r²SCAN gives NiIrO₄ (space group P2/c, no. 13) a volume of 10 Å³ per atom.